Simulation summary

According to transition-state theory on rev-vdW-DF2//r2SCAN+rVV10, the reaction O-H* + SiMe(NMe2)3 → O-SiMe(NMe2)2* + HNMe2 (SiMe(NMe2)3 = tris(dimethylamino)(methyl)silane) on a-HfO₂ with a surface OH coverage of 6.7 per nm² (1.19 nm² surface unit cell, gas-phase pressure of 10 Pa) (remark: this method missed its lab check on sticking probabilities; one patch of a glass that a learned potential made) has a log10 of the site-normalized net reaction rate in s⁻¹ at 150 °C, with competing channels neglected of -6.3, a log10 of the site-normalized net reaction rate in s⁻¹ at 250 °C, with competing channels neglected of -5.9, a log10 of the site-normalized net reaction rate in s⁻¹ at 350 °C, with competing channels neglected of -5.7 and a log10 of the site-normalized net reaction rate in s⁻¹ at 450 °C, with competing channels neglected of -5.5.
According to PBEsol on rescaled r2SCAN geometries, F trapped at a vacancy in Pt (space group Fm-3m) (vacancies in equilibrium, under 1 bar of F2, if no compound forms) (remark: not checked against measurements; run without spin, though r2SCAN would give the crystal moments) has a log₁₀ solubility of F (F/host atomic ratio) at 100 °C of -11.7, a log₁₀ solubility of F (F/host atomic ratio) at 400 °C of -7.9 and a log₁₀ solubility of F (F/host atomic ratio) at 800 °C of -6.0.
At the r2SCAN with HSE06 band edges level, a Cu dopant on a Hf site (Cu_Hf) in ordered Hf₀.₅Zr₀.₅O₂ (space group #4) (ordered phase of the alloy) (remark: a further charge may be stable; this method missed its lab check) shows a lowest stable defect charge state of -3 e.
According to DD-PBE0 on r2SCAN geometries, a single interstitial Ni atom in a-Al₂O₃ (q = -1 e, Fermi level in mid-gap, arithmetic mean over the global-minimum sites of the cells) (remark: not checked against measurements; a learned potential made the glass) has a solution energy relative to an isolated Ni atom of 1.20 eV.
At the ωB97M-V//PBE0-D3(BJ) level, the gas-phase reaction ZnCl(NEt2) → ZnHCl + EtN=CHMe (remark: not checked against measurements) shows a ΔH‡ (298 K), one step of 176.6 kJ/mol, a Gibbs free energy of activation at 298 K and 1 bar (one step) of 176 kJ/mol, a Gibbs free energy of activation at 500 K and 1 bar (one step) of 175 kJ/mol and a Gibbs free energy of activation at 700 K and 1 bar (one step) of 174 kJ/mol.
At the DFT (PBEsol) level, perovskite SrTiO₃ with 1 Ti replaced by Hf in a supercell of 4 formula units ((110)-oriented film under -2% epitaxial strain, P1 symmetry, pseudocubic axes a ≤ b, monodomain at 0 K and fixed strain) (remark: the same calculation in r2SCAN+rVV10 missed its lab check; for one orientation of the dopants; the cell is polar, so this may be a frozen ferroelectric's response; omits the quantum motion that keeps real SrTiO3 non-polar) shows a lowest principal static dielectric constant of 64.3, a second-largest eigenvalue of the total (electronic + ionic) dielectric tensor of 96.5 and a static relative permittivity εr (maximum principal value) of 272.
At the RPBE//r2SCAN+rVV10 level, an inhibitor layer of thiophene (bound by thiophene → C4H4S*) on Mo (110), bare (supercell area of 1.54 nm²) (remark: r2SCAN+rVV10 missed its lab check on layers' densities and losses; a denser layer of further products may form) shows a full-layer coverage, until sites run out or further molecules gain over 2.0 eV less than the first of 2.6 molecules per nm².
According to HISS, self-trapped holes (a peroxide at charge +2) in amorphous Ga-Zn oxide (Ga:Zn = 5:1) (on atoms within a few Å of an O site at the top of the valence band, originally bonded to Ga at 1.75 Å, Ga at 1.79 Å) (remark: a learned potential made the glass; not checked against measurements, and a related check on crystals missed; one site in one model) has an Ec − ε(2+/0) of 3.00 eV and an ε(2+/0) − Ev of 1.38 eV.
According to r2SCAN + spin-orbit coupling + Boltzmann transport with a constant mean free path, LuAgSn (space group #189) (DFT-r2SCAN optimised crystal structure) (remark: the same calculation in r2SCAN missed its lab check; so anisotropic that a polycrystal's value can lie far from the mean) has a low-field ordinary Hall constant at 295 K for a field applied along the a direction (positive if hole-like) of -28.0 ×10⁻¹⁰ m³/C, a low-field ordinary Hall coeff. (295 K, B ∥ c, n-type negative) of 51.6 ×10⁻¹⁰ m³/C and a direction-averaged ordinary low-field Hall coefficient RH at 295 K (negative for electrons) of -1.43 ×10⁻¹⁰ m³/C.
At the PBE0-D3(BJ) level, the gas-phase reaction LaF2 → LaF + F shows an initial-state La-F bond length for the ligand that is lost of 2.058 Å, a total WMBO to the leaving ligand of 0.97, a compliance-based force constant of the bond that breaks of 284 N/m, a net Bader charge on the leaving group in the reactant of -0.75 e and a ΔE_elec for dissociation into unrelaxed fragments of 645 kJ/mol.
According to optB88-vdW//r2SCAN+rVV10, the reaction OH* + BuSH → SBu* + H2O (BuSH = butanethiol) on Cu₂O(100) with bridging OH at an areal density of 5.6/nm², standing in for copper's native oxide (supercell area of 1.43 nm²) (remark: not checked against measurements) has a reaction energy including product desorption, relative to the separated reactants of -1.21 eV.
According to r2SCAN+rVV10, the reaction SiH2Cl2(g) → SiHCl2* + H* (dissociative adsorption) at the two atoms of the upper terrace's last dimer (bare Si and bare Si) on clean stepped Si(001)-2×1 with rebonded SB steps (surface supercell of 4.73 nm²) (remark: the steps were kept buckled, though a level form with spins is lower in some methods) has a zero-point vibrational energy (ZPVE) correction to the barrier height, measured from the adsorbed state of 0.00 eV, a ZPE correction to the apparent activation barrier, measured from the separated reactants of -0.01 eV, a ZPE correction to the adsorption energy of the unreacted adsorbed state of -0.01 eV and a ZPE correction to the reaction energy, separated reactants → product of 0.02 eV.
According to LAK with a full core hole on r2SCAN geometries, an O atom (neighbours Zn at 1.93 Å (which has 4 O), In at 2.07 Å (4 O), Zn at 2.14 Å (5 O), In at 2.55 Å (5 O)) in amorphous In-Ga-Zn oxide (In:Ga:Zn = 2:1:2) (defect-free, quenched sample 1, rearranged to a lower form, 1 eV broadening, energy scale calibrated to ZnO's measured peak) (remark: such values missed their lab check; a learned potential made the glass) has a photon energy at which the O K-edge absorption cross section first reaches 0.25 Mb of 531.26 eV, a centroid energy of the O K-edge absorption spectrum between 528 and 548 eV of 537.99 eV, an oxygen K-edge absorption peak energy (1st of 3 peaks) of 533.0 eV, a hν at the 2nd of 3 O K-edge absorption maxima of 537.3 eV and an O K-edge XANES peak position (peak 3 of 3) of 544.0 eV.
According to ωB97M-V//ωB97X-D3(BJ), gaseous MoO2(NH2)⁻ (singlet, anion of: amidodioxomolybdenum) has a ΔE_elec(triplet − singlet) of 0.27 eV.
At the HSE06 hybrid DFT level, Pd in an interstitial position (Pdᵢ) in aluminum nitride (remark: a lower state may be missing; a charge may not be stable; this method missed its lab check) shows a highest stable charge q of 3 e and a lowest stable defect charge state of -2 e.
At the transition-state theory on rev-vdW-DF2//r2SCAN+rVV10 level, the reaction [C6H6N]* + Mo(cht)(CO)3 → [C6H6N]Mo(cht)(CO)2* + CO (Mo(cht)(CO)3 = tricarbonyl(cycloheptatriene)molybdenum) at a full inhibitor layer of aniline (bound by aniline + OH* → C6H6N* + H2O; 4.5 per nm²), less one molecule per cell, on a-Al₂O₃ with a surface OH coverage of 7.2 per nm² (1.11 nm² surface unit cell, gas-phase pressure of 10 Pa) (remark: not checked against measurements; a spectator ligand has slipped on or left its metal; from a constrained structure, not a true saddle; one patch of a glass that a learned potential made; the slab has a lower form; with estimated vibrations) shows an Arrhenius Ea of the reaction from the adsorbed state at 250 °C of 2.39 eV, a log10 of the first-order rate constant for reaction of the adsorbed species, in s⁻¹, at 250 °C of -11.2 and a log10 of the reaction probability at 250 °C of -24.3.